Calculated properties

an O vacancy with added N near the interface of amorphous Al2O3 on amorphous SiO2, 0.6 Å into the amorphous Al2O3 from interface 1; TASK (remark: one site in one model; shallow levels aren't counted; includes a wider rearrangement of the stack); thermodynamically stable charge state with E$_F$ at the valence band maximum of amorphous Al$_2$O$_3$: 2 e; stable charge state with the Fermi level at the conduction band minimum of a-Al$_2$O$_3$: -1 e